Simulation summary

amorphous GeO2, reaction Ge-O + CH3OH → Ge-OCH3 + H-O of one molecule with one Ge-O bond, at one 1.74 Å bond picked as typical, with the attacked Ge bonded to 4 O, and the leaving O to 2 Ge at an angle of 126° to the bond, in the product; r2SCAN+rVV10 (remark: a learned potential made the glass); Bader charge of the attacked Ge 2.50 e; Bader charge of the leaving O -1.25 e; Bader charge of the molecule's O -1.19 e; Bader charge of the transferred H 0.65 e